Computed values

When grain boundary diffusion of Cl along the Σ7 (321)[1̄11] symmetric tilt boundary in fcc Rh is calculated with PBEsol (remark: the same calculation in r2SCAN missed its lab check), the solute segregation energy from the preferred site in bulk rhodium (negative for binding) is -1.61 eV.